DFT results

DFT (PBE) predicts that the (110) surface of Rb2ClBr in P4/mmm (5.8 Å film) has an average nearest-neighbor distance ⟨d$_{NN}$⟩ of 3.398 angstrom, a film thickness t from the outermost nuclear positions of 3.041 angstrom and a separation of the closest pair of atoms of 3.343 angstrom.
DFT (r2SCAN) gives Mg1 O4 Se1 in Cmcm a calculated largest energy gap near the Fermi level of 3.678 eV and a calculated energy gap between occupied and unoccupied states of 3.678 eV.
DFT (LDA) predicts that Ga substituting for Si (site 1 of 7) in GeSi7 in R3m (1 in 28) (remark: doubtful: it includes the strain energy of another functional's geometry) has a ΔE$_{sub}$ of 0.46 eV.
DFT (PBEsol) predicts that Hf1 O6 Pb2 Ti1 in Pmm2 has a lattice parameter along the a axis of 4.013 angstrom, a cell length b of 7.930 angstrom and a unit cell dimension c of 4.213 angstrom.
MACE-MPA-0 (machine-learned potential) gives a two-dimensional structure of Bi2 S1 Sb2 Se5 a ΔH$_{f}$ of -0.34 eV per atom.
DFT (PBEsol) gives C2 Ge1 O8 Si1 in P1 an average distance d$_{avg}$ from Ge to the 4 nearest atoms of 1.762 angstrom.
DFT (PBE) gives the (100) surface plane of Ge1 Pd2 Si1 in Pmn2$_{1}$ (3.5 Å thin film) an electronic DOS in a window of about ±0.2 eV centered on the Fermi energy of 0.425 states/eV per atom.
DFT (PBE) gives Nb5SiC6 in P31m a mass density of 6.134 g/cm3, an average nearest-neighbor distance ⟨d$_{NN}$⟩ of 2.039 angstrom, a lattice parameter along the a axis of 6.283 angstrom, a unit cell dimension c of 4.472 angstrom, an average distance d$_{avg}$ from Si to the 4 nearest atoms of 1.934 angstrom and an average distance d$_{avg}$ from Nb to the 4 nearest atoms of 2.160 angstrom.